Calculated properties

## amorphous SiO2 with 4.1 Si-CH3 per nm², recoil ejection of CH3 from the surface, single 4.993 eV recoil event, entire CH₃ fragment knocked perpendicularly away from the surface, initially held by 1 C–Si bond with its C atom 0.82 Å lower than the highest atom, lateral cell area 1.45 nm², 0 K
r2SCAN molecular dynamics results
remark: a learned potential made the glass
gain in potential energy (at 6.85 fs): 1.17 eV
gain in potential energy (at 14.71 fs): 2.52 eV
gain in potential energy (at 26.71 fs): 3.68 eV
gain in potential energy (at 43.21 fs): 4.10 eV

## dissociative electron ionisation of an isolated NiHI molecule giving neutral NiH, I⁺ and 2 outgoing electrons
ωB97M-V//ωB97X-D3(BJ) results
remark: not checked against measurements; includes a large, rough spin-orbit shift
thermochemical threshold energy at 0 K: 12.43 eV

## Σ3 [1-10] asymmetric tilt CSL boundary joining the (55-1) and (117) planes in diamond-cubic carbon
PBEsol results
remark: not checked against measurements; may not be converged; the boundary was relaxed in a higher electronic state
work of separation: 8.71 J/m²

## formation of CuH(CH₃)Cl from CuCl and CH₄ by gas-phase oxidative addition
r2SCAN-D4//ωB97X-D3(BJ) results
remark: the same calculation in ωB97M-V missed its lab check on transition metals' reaction enthalpies; a species has a lower, rearranged form
reaction enthalpy at 298 K: 183.0 kJ/mol

## Nb-doped SnO₂ (P42/mnm, 6.25% of Sn sites substituted, 1.7×10²¹ cm⁻³), non-SOC calculation, ordered array of neutral impurities, host at its undoped r2SCAN lattice constants
HSE06 on r2SCAN geometries results
remark: not checked against measurements
calculated band gap of the undoped host: 2.827 eV

## SiH₂(NH₂)(g) dissociating to SiH₂(g) and NH₂(g)
PBE0-D3(BJ)//ωB97X-D3(BJ) results
remark: not checked against measurements
bond dissociation energy at 0 K: 3.57 eV

## aqueous cleavage of the Si-F bond of Si(OSiH3)3-F (a cluster model of fluorinated SiO2) by water, in neat water with 3 additional explicit waters, associative route
r2SCAN-D4/SMD//B3LYP-D4 results
remark: this method missed its lab check; the change with temperature is unreliable
log10 of the Eyring rate per bond in s⁻¹ (80 °C, in pure water): 3.1
log10 of the Eyring rate per bond in s⁻¹ (160 °C, in pure water): 3.0

## bare Ru(0001), reaction HfCp(NMe2)3 → Hf(C5H5)(NMe2)2* + NMe2* (HfCp(NMe2)3 = (cyclopentadienyl)tris(dimethylamido)hafnium) at a full inhibitor layer of butanal (bound by butanal → C4H7O* + ½ H2; 3.8 per nm²), less one molecule per cell,, 1.57 nm² cell, gas at 10 Pa
transition-state theory on rev-vdW-DF2//r2SCAN+rVV10 results
remark: not checked against measurements; from a constrained structure, not a true saddle; the inhibitors move aside, over an unknown barrier; the product can fall back, so it assumes a further step that takes 1 s; the top may be a constrained point on the way into the layer; with estimated vibrations
log10 of the net rate per site in s⁻¹, ignoring competing reactions (150 °C): -12.2
log10 of the net rate per site in s⁻¹, ignoring competing reactions (250 °C): -12.1
log10 of the net rate per site in s⁻¹, ignoring competing reactions (350 °C): -13.4

## amorphous InGaZnO₄, O atom (bonded to 1 In and 3 Zn; 2.65 Å from the defect) at an O vacancy holding one H (charge +1; as H on metal; the missing O was bonded to 1 In and 3 Zn; nearest metals Zn at 1.9 Å, Zn at 2.0 Å, In at 2.0 Å, Zn at 2.8 Å and Zn at 3.3 Å)
r²SCAN results
remark: such values missed their lab check; a learned potential made the glass; includes a lasting rearrangement of the glass; the sign means little, as η is near 1
quadrupole coupling C_Q of ¹⁷O: -1.53 MHz
field-gradient asymmetry η: 0.93

## gaseous WCl5(C2H4), name: pentachloro(ethylene)tungsten
ωB97X-D3(BJ) results
Hirshfeld charge on the W atom: 0.50 e
least positive Hirshfeld charge on one Cl atom: -0.17 e
most positive Hirshfeld charge on one Cl atom: -0.09 e
Hirshfeld charge on the ethylene ligand: 0.11 e
Hirshfeld spin population on the W atom: 0.73
lowest Hirshfeld spin population on one Cl atom: 0.00

## isolated slab with 6 metal-atom layers built from bulk ferroelectric Pca21 Hf₀.₅Zr₀.₅O₂ in the (011) orientation, adsorbed OH⁻/H⁺ pairs at 1 per 37 Å² (anion on the positive face, cation on the negative), alternately stacked Hf and Zr planes, polar direction parallel to c
r2SCAN+rVV10 results
remark: not checked against measurements
mean cation Bader charge in cation layer 1 (counted from the polarization's positive face): 2.62 e
mean cation Bader charge in cation layer 2 (counted from the polarization's positive face): 2.65 e
mean cation Bader charge in cation layer 3 (counted from the polarization's positive face): 2.67 e
mean cation Bader charge in cation layer 4 (counted from the polarization's positive face): 2.66 e
mean cation Bader charge in cation layer 5 (counted from the polarization's positive face): 2.68 e
mean cation Bader charge in cation layer 6 (counted from the polarization's positive face): 2.61 e

## reaction Cu(hfac)(vtms)* → Cu(vtms)* + hfac* on Al-terminated θ-CuAl2(001) precovered with 5.5 CH3 per nm², 1.83 nm² cell, hfac: hexafluoroacetylacetonate, vtms: vinyltrimethylsilane, SiC5H12
rev-vdW-DF2 results
remark: the surface itself rearranges; the layer rearranges into a higher form than its reference, and a lower one may exist
Cu-O distance in the transition state (breaking bond): 3.08 Å
magnitude of the transition state's imaginary frequency (rigid slab): 25 cm-1
net Bader charge on the adsorbate in the transition state: -2.67 e
zero-point correction to the forward barrier: -0.03 eV

## zb-GaN:Mg,Zr with Mg on 25% and Zr on 25% of cation sites, 0 GPa, Ga₂₄Mg₁₂Zr₁₂N₄₈ quasirandom supercell, single configuration
r2SCAN+rVV10 results
volume per cation site: 25.40 Å³

## clean Ge(3 ML)/Si(001)-(2×1), reaction SiH2Cl2(g) → SiHCl2* + H* (dissociative adsorption) at the two atoms of one dimer (bare Ge and bare Ge), 2.36 nm² supercell
RPBE//r2SCAN+rVV10 results
remark: not checked against measurements
adsorption energy before reaction (negative if bound): 0.16 eV
reaction energy (from the separated reactants to the product): -0.76 eV

## the aqueous equilibrium [AsO2(OH)2]⁻ + C3H4O4 ⇌ [As(C3H2O4)(OH)4]⁻, ligand, in any protonation state: malonate
PBE0-D3(BJ)/SMD//B3LYP-D4 with 12 explicit outer waters results
remark: not checked against measurements, and ωB97M-V/SMD's mean absolute error on binding constants is 1.8 log units
log10 of the equilibrium constant at 25 °C: -6.9

## hydroxylated monoclinic ZrO₂(-111) facet bearing 4.5 bridging OH groups per square nanometer, reaction O-H* + HfCp2Me2 → O-Hf(C5H5)Me2* + CpH (HfCp2Me2 = bis(cyclopentadienyl)dimethylhafnium), surface cell area 1.33 nm²
rev-vdW-DF2//r2SCAN+rVV10 results
remark: r2SCAN+rVV10 missed its lab check on barriers; a lower path may exist; includes a rearrangement of the surface
activation barrier (from the adsorbed state): 0.87 eV

## clean (0001)-oriented α-Al₂O₃ surface, surface Al atom (bonded to 3 O, and to N of the adsorbate; 0.4 Å above the adsorbate-free surface's top heavy atom) beside reacted trisilylamine (split into H8NSi3 (on Al and O) and H (on Al)), adsorbed at a surface density of 0.73 × 10¹⁴ per cm²
r2SCAN+rVV10 results
remark: other products may be lower
shortest bond length Al-O: 1.71 Å
longest bond length Al-O: 1.82 Å
bond length Al-N (to the adsorbate): 1.91 Å

## substitutional N at the O site in a-InGaZnO with In:Ga:Zn = 5:1:3, where the removed O had bonds to Zn (1.99 and 2.12 Å) and In (2.08 and 2.19 Å)
HISS results
remark: a learned potential made the glass; not checked against measurements, and a related check on crystals missed; a single hole may be bound too weakly; one site in one model; may include the glass's own relaxation
transition level below conduction band (+1/0): 0.99 eV
transition level below conduction band (0/-1): 0.92 eV
transition level above valence band (+1/0): 2.09 eV
transition level above valence band (0/-1): 2.15 eV

## gas-phase protolysis MoO2Br2 + HN(CH3)2 → MoO2(N(CH3)2)Br + HBr
ωB97X-D3(BJ) results
reaction entropy at 298 K and 1 bar: -17.9 J/(mol K)
zero-point contribution to the reaction enthalpy: -13.1 kJ/mol

## Ti on free-standing pristine 1L 1H-MoS₂ under +6% biaxial strain (tensile)
RPBE on r2SCAN+rVV10 geometries results
remark: not checked against measurements; may not be converged; a trap on the path costs more to leave; the highest hop lies on one face, not in the crossing
barrier to pass through the sheet from where it lands: 0.51 eV

## bare W(110) surface, F atom (bonded to Mo; one of 3 alike) of intact adsorbed MoF6, adsorbed at a surface density of 0.88 × 10¹⁴ per cm²
RPBE ΔSCF on r2SCAN+rVV10 geometries results
remark: not checked against measurements; partly dissociated, with a bond stretched by over 18%; at best metastable, as a reacted form is lower
core-level F 1s binding-energy shift (relative to F bonded to Mo in gaseous MoF6, after adding the adsorbate-free surface's work function): -4.82 eV

## beta-ZrF₄ (-111), reaction Zr* + 4 F* + 4 HCl(g) → Zr vacancy + ZrCl4(g) + 4 HF(g) at a top Zr atom (originally bonded to 6 F), 1.80 nm² supercell
RPBE//r2SCAN+rVV10 results
remark: r2SCAN+rVV10 missed its lab check on which materials etch
overall reaction energy per atom removed: 1.49 eV

## oxygen vacancy with incorporated nitrogen near the interface between amorphous Al₂O₃ and the amorphous InGaZn₄O₇ beneath it, z = 1.0 Å into amorphous InGaZn₄O₇, with z = 0 at interface 1
TASK results
remark: one site in one model; the glass itself may hold the carrier; includes a wider rearrangement of the stack; the same calculation in HSE06 missed its lab check
transition level above valence band of amorphous InGaZn4O7 (+3/+2): 0.47 eV
transition level above valence band of amorphous InGaZn4O7 (+2/0): 0.25 eV
transition level above valence band of amorphous InGaZn4O7 (+2/-1): 0.30 eV

## initial complex formed between CuI and HCl in the gas phase before the oxidative-addition step that yields CuHClI, spin singlet
ωB97M-V//ωB97X-D3(BJ) results
remark: not checked against measurements
enthalpy at 298 K relative to the separated reactants: -67.4 kJ/mol

## amorphous InGaZnO_x (In/Ga/Zn molar ratio 1/3/2), Zn atom (bonded to 4 O; 2.55 Å from the defect) at interstitial H (charge +1; as a hydroxyl; nearest metals Zn at 2.4 Å, Zn at 2.5 Å, In at 2.6 Å, Ga at 2.6 Å and In at 2.7 Å)
LAK on r2SCAN geometries results
remark: such values missed their lab check; a learned potential made the glass
quadrupole coupling C_Q of ⁶⁷Zn: -10.3 MHz

## dissociative electron ionisation of an isolated FeH₂(CO)₂ molecule giving neutral FeH(CO)₂, H⁺ and 2 outgoing electrons
r2SCAN-D4//ωB97X-D3(BJ) results
remark: not checked against measurements; a ground state's spin is unsure
thermochemical threshold energy at 0 K: 16.29 eV

## breakdown of Al(CH₂CHCH₂)(CH₃) already adsorbed on Al/Ir-terminated IrAl(110) into Al(CH₃)* and CH₂CHCH₂*
RPBE//rev-vdW-DF2 results
activation barrier from the adsorbed reactant: 0.29 eV

## H₂* + I* → HI* + H* on Al₃Ti (110), Al-terminated surface
rev-vdW-DF2 results
remark: not checked against measurements
reaction energy (each species adsorbed separately): 1.19 eV

## the fcc Cu(111) / 7 atomic planes of N-terminated rock-salt TaN(111) / fcc Cu(111) junction, listed from the bottom up, matched at 13:9:13 surface cells, strained by up to 1.5%, each crystal's close-packed rows turned from the last one's by 14° then 14°, the two leads aligned
RPBE results
remark: the same calculation in r2SCAN missed its lab check; an idealized interface; a layer is distorted or partly rebuilt
work of adhesion (between the TaN and the upper Cu): 0.30 J/m²

## cobalt monosilicide (CoSi) (space group No. 198), unsupported 1.1-nm-thick nanosheet with (100) faces, made, 20 atomic layers, both surfaces Co/Si-terminated and cut 1.32 Å above the next Co/Si plane, T = 300 K, transport along the lower-conductivity in-plane <100> direction
r²SCAN results
remark: not checked against measurements; magnetic here, unlike the bulk, perhaps spuriously; functionals differ widely on its moments
ballistic conductance per width (Fermi level shifted by -0.2 eV): 3.67 G₀/nm
ballistic conductance per width (Fermi level shifted by -0.1 eV): 2.43 G₀/nm
ballistic conductance per width (Fermi level shifted by +0.1 eV): 1.72 G₀/nm
ballistic conductance per width (Fermi level shifted by +0.2 eV): 1.99 G₀/nm

## moly disilicide (MoSi₂), ledge along [1-10] on the (110)-oriented surface, C11b structure, unreconstructed, one layer high, from the vicinal (2 2 -1) surface with terraces 15.6 Å wide, second lowest-energy edge termination in PBEsol at midway chemical potentials, whose least coordinated atom is Si with 5 neighbours, stoichiometric, for the Mo atom with 7 neighbours within 3.13 Å
PBEsol results
outward displacement from the bulk site (normal to the vicinal surface): -0.10 Å
mean change in its bond lengths from the bulk: -2.4 %
centre of its occupied d states (relative to the Fermi level): -2.31 eV

## electron-attachment-induced cleavage of vapor-phase ZrClBr₃ into neutral ZrClBr₂ and the atomic bromine anion
B2GP-PLYP-D3(BJ)//ωB97X-D3(BJ) results
remark: not checked against measurements
thermochemical threshold energy at 0 K: 1.09 eV